Co2LiSi (Fm-3m, #225)
functional: SevenNet-0 (machine-learned potential)
bulk modulus K: 167 GPa

ordered Cd0.5Hg0.5Te (P3m1, #156), superlattice with 2/2 periodicity
functional: Stillinger-Weber (force field)
bulk modulus K: 42 GPa

GaInPd2ScLa (P2/c, #13), superlattice with 2/2 periodicity
functional: PET-OMAD-S (machine-learned potential)
bulk modulus K: 83 GPa

GaCdNiCo2CuFe2 (Pmm2, #25), superlattice with 1/1 periodicity
functional: SevenNet-l3i5 (machine-learned potential)
bulk modulus K: 153 GPa

CoNbSi (F-43m, #216)
functional: DFT-PBEsol
bulk modulus K: 210 GPa

ordered Sr0.5Ca0.5NbO3 (P4/mmm, #123), superlattice with 1/1 periodicity
functional: DFT-PBEsol
bulk modulus K: 191 GPa

ZnCdC2N4 (R-3m), 1 + 1 superlattice
functional: rVV10
bulk modulus K: 100 GPa

Ni3W (P4/mmm, #123)
functional: MACE-MPA-0 (machine-learned potential)
bulk modulus K: 223 GPa